At the RPBE level, the (010) surface of DyPdGa2 (Cmcm) shows an adsorption energy of C by RPBE of 2.381 eV, an adsorption energy of CH3 by RPBE of 0.87 eV and an adsorption energy of C less that of CH3 by RPBE of 1.51 eV.